Simulation summary

scalar-relativistic CCSD(T) run on Na–Rh pair (neutral atoms, isolated), lowest electronic state found, classical scattering by the repulsive part of the potential, by centre-of-mass energy (remark: not checked against measurements) finished: momentum-transfer cross section (at 100 eV) = 3.34 Å², momentum-transfer cross section (at 300 eV) = 1.98 Å²
r²SCAN on r²SCAN+rVV10 geometries run on fluorinated (111) surface of cubic bixbyite In2O3 with 10.1 F atoms per nm², surface In atom (bonded to 3 O and 4 F; 1.9 Å below the surface's top heavy atom) (remark: one of several forms of this termination) finished: Bader charge of In (ground state) = 2.08 e, Bader charge of In (with the core hole, counting its charge) = 2.55 e
transition-state theory on rev-vdW-DF2//r²SCAN+rVV10 run on a-Si3N4 slab terminated by NH2 (4.3 nm⁻²) and NH (4.3 nm⁻²), reaction [C6H4N3]* + MoO2Cl2 → Cl* + [C6H4N3]MoO2Cl at a full inhibitor layer of benzotriazole (bound by benzotriazole + NH2* → C6H4N3* + NH3; 3.4 per nm²), less one molecule per cell,, 1.16 nm² cell, gas at 10 Pa (remark: not checked against measurements; from a constrained structure, not a true saddle; its edge-sharing tetrahedra may be unusually reactive; one patch of a glass that a learned potential made; the slab has a lower form; with estimated vibrations) finished: Arrhenius activation energy of the reaction from the adsorbed state (400 °C) = 1.16 eV, log10 of the rate constant of the reaction from the adsorbed state in s⁻¹ (400 °C) = 4.6, log10 of the reverse rate constant in s⁻¹ (400 °C) = 11.0, log10 of the reaction probability per collision (400 °C) = -6.3
HSE06 hybrid DFT run on interstitial Cu at the Σ5 (210)[001] symmetric tilt grain boundary in diamond-cubic Si, charge +1, one solute atom per 0.99 nm² (remark: not checked against measurements; no finite-size charge correction) finished: segregation energy from an interstitial site in bulk Si (negative if bound) (most stable site) = -0.51 eV
HSE06 on r²SCAN geometries run on amorphous In-Ga-Zn oxide (In:Ga:Zn = 1:3:2), O atom (neighbours Ga at 1.86 Å (which has 3 O), Ga at 1.88 Å (4 O), In at 2.23 Å (5 O); 3.09 Å from the defect) at an O vacancy (charge +1; the missing O was bonded to 1 In, 1 Ga and 1 Zn; nearest metals Ga at 1.7 Å, Zn at 2.0 Å, In at 2.5 Å, Ga at 3.1 Å and In at 3.4 Å) (remark: a learned potential made the glass; this form is never the stable one in HSE06) finished: net s spin on the atom (in its PAW sphere) = 0.006 electrons, net p spin on the atom (in its PAW sphere) = 0.071 electrons
r²SCAN+rVV10 run on amorphous HfO2 with 6.7 OH per nm², reaction O-H* + Ru(cymene)(chd) → O-Ru(cymene)(chd·H)* (Ru(cymene)(chd) = (1,3-cyclohexadiene)(p-cymene)ruthenium), 1.19 nm² cell (remark: one patch of a glass that a learned potential made) finished: length of the new H-C bond in the product = 1.09 Å, length of the new Ru-O bond in the product = 2.14 Å
DD-RSH-CAM run on zinc-blende AlAs (space group F-43m), interstitial Mo (remark: a lower state may be missing; less sure for a partly filled d or f shell; a charge may not be stable; this method missed its lab check) finished: transition level above valence band (+3/+2) = 0.01 eV, transition level below conduction band (+3/+2) = 2.23 eV
CCSD(T)//ωB97X-D3(BJ) run on the gas-phase dissociative ionization e⁻ + SbFCl2 → SbCl2⁺ + F + 2 e⁻ (remark: not checked against measurements) finished: thermochemical threshold energy at 0 K = 12.97 eV
transition-state theory with Eckart tunneling on PBE0-D3(BJ)//ωB97X-D3(BJ) run on the gas-phase reaction MoOCl4 + HOSiH2OSiH2OH → MoO(OSiH2OSiH2OH)Cl3 + HCl, path: proton relay through the neighboring OH; second reactant: a molecular model of a pair of neighbouring silanols; surface modeled: silica (remark: not checked against measurements; the direct proton transfer may be lower) finished: log10 of the rate constant in cm³ molecule⁻¹ s⁻¹ (100 °C, high-pressure limit) = -17.1, log10 of the rate constant in cm³ molecule⁻¹ s⁻¹ (200 °C, high-pressure limit) = -17.1, log10 of the rate constant in cm³ molecule⁻¹ s⁻¹ (300 °C, high-pressure limit) = -17.0, log10 of the rate constant in cm³ molecule⁻¹ s⁻¹ (400 °C, high-pressure limit) = -17.0
r²SCAN+rVV10 run on 180° DW on (10-10) in wurtzite-type Al0.333Sc0.333Ga0.333N, the zigzag inversion boundary IDB*, one random arrangement of 216 sites finished: lattice constant a (of a single domain) = 3.274 Å, lattice constant c (of a single domain) = 5.120 Å
BEEF-vdW on rev-vdW-DF2 geometries run on unmodified tungsten (110), ordered monolayer of the thiol C10H5F17S (R-SH → RS* + ½ H2, R = 1H,1H,2H,2H-perfluorodecyl) (remark: not checked against measurements; a small difference, which magnifies errors) finished: reaction energy per added molecule (on going from 2.36 to 2.83 per nm², negative if favourable) = -2.8 eV, reaction energy per added molecule (on going from 2.83 to 3.54 per nm², negative if favourable) = -2.6 eV
r²SCAN ΔSCF on r²SCAN+rVV10 geometries run on clean (100) surface of TiN, C atom (bonded to 3 H and C) of intact adsorbed Si(nPr)Cl3, coverage 0.86 per nm² (remark: not checked against measurements; at best metastable, as a reacted form is lower; a bond of the surface opens) finished: initial-state part of the C 1s shift (relative to C bonded to 3 H and C in gaseous Si(nPr)Cl3, after adding the adsorbate-free surface's work function) = -0.50 eV
HSE06 on r²SCAN+rVV10 geometries run on antipolar orthorhombic (Pbca) Hf0.5Zr0.5O2 with Ga on 3.12% of the cation sites, Sc on 3.12% of the cation sites and compensating vacancies on 1.56% of the O sites, stress-free, one quasi-random Hf15Zr15GaScO63 cell (remark: not checked against measurements) finished: energy relative to the polar Pca21 phase = -6.3 meV per formula unit
DFT (PBEsol) run on single Rh adatom at an Ta-substituted B-type step of Rh(111), with every second edge atom replaced by Ta (remark: the added element's arrangement is assumed) finished: distance to the nearest Ta atom (at the step's foot) = 2.45 Å, Bader charge (at the step's foot) = -0.27 e, magnitude of its Hirshfeld spin moment (at the step's foot) = 0.00 μB
rev-vdW-DF2//r²SCAN+rVV10 run on amorphous AlF3, ligand transfer F* + SiHCl(CH3)2 → Cl* + SiHF(CH3)2, which hands Cl to a top Al atom (originally bonded to 5 F), 1.39 nm² cell (remark: r2SCAN+rVV10 missed its lab check on barriers; a higher saddle may lie on the way; one site of one small amorphous model; the barrier may be largely the molecule's release from another site) finished: activation barrier (from the adsorbed state) = 1.28 eV, transition-state energy (relative to the separated reactants) = 0.27 eV, reverse barrier (from the adsorbed products) = 0.68 eV
LAK on r²SCAN geometries run on low-density a-InGaZnO4 (ρ = 4.75 g/cm³), O atom (bonded to 2 In and 1 Ga; to 2 In, 1 Ga and 1 Zn without the defect; 2.93 Å from the defect) at an O vacancy (charge +2; the missing O was bonded to 2 In, 1 Ga and 1 Zn; nearest metals Ga at 2.1 Å, In at 2.2 Å, In at 2.7 Å, Zn at 2.9 Å and Ga at 3.1 Å) (remark: such values missed their lab check; a learned potential made the glass; includes a lasting rearrangement of the glass) finished: quadrupole coupling C_Q of ¹⁷O = 3.86 MHz
LC-ωPBE-D3(BJ)/SMD//B3LYP-D4 run on Ge-H bond cleavage in GeH(SiH3)F-H (SiGe cluster model) by aqueous OH⁻, 3 further explicit waters, etchant at 1 mol/L, associative path (remark: this method missed its lab check) finished: Gibbs energy of the reactant complex relative to the separated reactants (25 °C) = 34.9 kJ/mol, Gibbs energy of the first intermediate relative to the separated reactants (adduct, 25 °C) = -4.8 kJ/mol, Gibbs energy of the second intermediate relative to the separated reactants (with the bond broken and a new group on the center, 25 °C) = 96.8 kJ/mol, Gibbs energy of the product complex relative to the separated reactants (25 °C) = -15.9 kJ/mol
r²SCAN-D4//ωB97X-D3(BJ) run on the gas-phase dissociative electron attachment e⁻ + SnMe(OMe) → SnMe + OCH3⁻ (remark: not checked against measurements) finished: thermochemical threshold energy at 0 K = 1.84 eV
rev-vdW-DF2 run on MoCl3 adsorbed on Mo/Si-terminated tetragonal MoSi2(110) (remark: this method missed its lab check on binding energies) finished: harmonic free energy of adsorption at 10 Pa (200 °C) = -3.37 eV, harmonic free energy of adsorption at 10 Pa (300 °C) = -3.08 eV, harmonic free energy of adsorption at 10 Pa (400 °C) = -2.80 eV
scalar-relativistic r²SCAN run on an isolated pair of neutral P and Tl atoms, lowest electronic state found, the interaction energy over the bare nuclei's repulsion (remark: not checked against measurements; lacks spin-orbit coupling, which matters here) finished: screening function (1.6 Å apart) = 0.000860, screening function (1.8 Å apart) = 0.000299, screening function (2 Å apart) = 1.83e-05, screening function (2.2 Å apart) = -0.000149, screening function (2.4 Å apart) = -0.000221
r²SCAN+rVV10//rev-vdW-DF2 run on CHCHCHCCH(a) → CHCHCHC(a) + CH(a) at the Si-terminated CoSi2(111) surface (remark: not checked against measurements) finished: reaction energy (each species adsorbed separately) = 1.46 eV
ωB97M-V/SMD//B3LYP-D4 with no outer waters and a literature proton hydration energy run on aqueous equilibrium C6H11N3O2²⁺ ⇌ C6H10N3O2⁺ + H⁺, ligand, in any protonation state: L-histidinate (remark: this method missed its lab check; the method's mean absolute error on like measurements is 3.0 log units) finished: pKa at 25 °C = -2.0, standard Gibbs energy of reaction at 25 °C = -11.5 kJ/mol
rev-vdW-DF2 run on elementary step CCHCHC* + * → CHCHC* + C* on Ir(111) (remark: this method missed its lab check) finished: activation barrier from the adsorbed reactant = 1.65 eV
r²SCAN+rVV10//rev-vdW-DF2 run on reaction AlH(Cp)* → Al(Cp)* + H* on Al/Ir-terminated IrAl(110) (remark: this method puts whole depositions too far uphill) finished: reaction energy (each species adsorbed separately) = -0.35 eV
r²SCAN+rVV10 run on a-Y2Si2O7, reaction Y-O + HF → Y-F + H-O of one molecule with one Y-O bond, at one 2.22 Å bond picked as typical, with the attacked Y bonded to 7 O, and the leaving O to 1 Si and 2 Y at angles of 100° and 131° to the bond, before the molecule comes (remark: a learned potential made the glass) finished: Bader charge of the attacked Y = 2.28 e, Bader charge of the leaving O = -1.57 e
TASK run on interstitial C defect in the near-interface region of a SiO2/4H-SiC(1-100) stack, 0.9 Å into the 4H-SiC from interface 1, bonded to 3 C at charge +2, bonded to 3 C + 1 Si at charge -4 (remark: one site in one model; includes a wider rearrangement of the stack; the defect moves or rebonds away from this site; not converged with the cell's size; an unsure charge correction; the same calculation in HSE06 missed its lab check) finished: effective correlation energy U (charge -1) = -1.93 eV, effective correlation energy U (charge -2) = 1.72 eV, effective correlation energy U (charge -3) = 0.37 eV
binary-encounter-Bethe (BEB) theory on Hartree-Fock orbitals with an ωB97M-V threshold run on gaseous Sb(vinyl)3, name: trivinylantimony (remark: not checked against measurements) finished: total electron-impact ionization cross section at 10 eV = 0.417 Å², total electron-impact ionization cross section at 12 eV = 1.70 Å², total electron-impact ionization cross section at 15 eV = 4.13 Å², total electron-impact ionization cross section at 20 eV = 8.22 Å², total electron-impact ionization cross section at 30 eV = 14.1 Å², total electron-impact ionization cross section at 50 eV = 18.5 Å²
PBE0-D3(BJ)/SMD//B3LYP-D4 run on aqueous-phase scission of the zirconium–oxygen bond in Zr(OH)3-OZr(OH)3 (a molecular model for ZrO2) by the Cl⁻ ion, 3 further explicit waters, etchant at 1 mol/L, a path on which the metal first binds the new group (remark: this method missed its lab check; the metal has fewer neighbors than in many solids, so may react far more easily than its film; the metal may hold too few waters; ωB97M-V's barriers on metals are below measured ones; forms with a further bridge, which can be much lower, were left out) finished: Gibbs energy barrier at 25 °C (largest rise from the reactants or any minimum reached first) = 44.9 kJ/mol, log10 of the Eyring rate per bond in s⁻¹ (25 °C, 1 mol/L of etchant) = 4.9
transition-state theory on r²SCAN+rVV10 run on bare Cu(111) slab, reaction Hf(NEtMe)4 → Hf(NEtMe)3* + NEtMe* (Hf(NEtMe)4 = tetrakis(ethylmethylamido)hafnium) at a full inhibitor layer of acetylacetone (enol) (bound by Hacac → C5H7O2* + ½ H2; 2.7 per nm²), 1.48 nm² cell, gas at 10 Pa (remark: not checked against measurements; a product has no bond to the surface, and might desorb; from a constrained structure, not a true saddle; includes a rearrangement of the surface; the inhibitors move aside, over an unknown barrier; the top may be a constrained point on the way into the layer; with estimated vibrations) finished: log10 of the net rate per site in s⁻¹, ignoring competing reactions (150 °C) = -2.2, log10 of the net rate per site in s⁻¹, ignoring competing reactions (250 °C) = -2.6, log10 of the net rate per site in s⁻¹, ignoring competing reactions (350 °C) = -3.2
r2SCAN meta-GGA run on interstitial Rh in amorphous InGaZnO4, charge +2, mean over cells (remark: a learned potential made the glass; charge or spin leaves the guest in some cells) finished: Bader charge of Rh (at the start of migration) = 1.22 e, net spin moment (at the start of migration) = 1 μB, distance from Rh to its nearest atom (at the start of migration) = 2.01 Å, strain energy of the glass (at the start of migration) = 4.71 eV
DFT (PBEsol) run on hcp Ru Σ7 (21-30)[0001] symmetrical tilt grain boundary with Mn impurity, one solute atom per 0.61 nm² (remark: the same calculation in r2SCAN missed its lab check) finished: segregation energy from a substitutional site in bulk Ru (negative if bound) (most stable site) = -0.16 eV
PBEsol on HSE06 geometries run on 4H-SiC (space group P63mc), B(C)–B(C) center, 4H polytype, charge -1, spin 1/2, on the quasi-cubic site of C and the quasi-cubic site of C, about Cs symmetry, nucleus: Si with 3 C at 1.88 to 1.91 Å and 1 B at 1.96 Å, 1.96 Å from the atom with the most spin, mean of 2 alike (remark: the isotropic part lacks core polarization) finished: isotropic ²⁹Si hyperfine coupling a = -49.6 MHz, axial ²⁹Si hyperfine coupling b (A∥ = a + 2b) = -10.3 MHz